Computed values

According to MACE-MPA-0 (machine-learned potential), CsGaBiH in P3m1 has a Voigt–Reuss–Hill shear modulus of 11.65 GPa, a Young's modulus (Voigt–Reuss–Hill average) of 30.02 GPa, a stiffness matrix element C11 of 46.67 GPa, a stiffness matrix element C12 of 18.19 GPa, a stiffness matrix element C13 of 15.61 GPa and a stiffness matrix element C33 of 28.39 GPa.
According to SevenNet-0 (machine-learned potential), a (112̄0)-oriented surface of CdAl₄Sb₄S in R3m (8.7 Å thick) has a surface formation energy of 0.39 J m-2.